crystal	symmetry	functional	volume per atom [A^3/atom]
MoRh	P-6m2, no. 187	r²SCAN	14.6
MgBe3O4	Cm	r²SCAN	8.1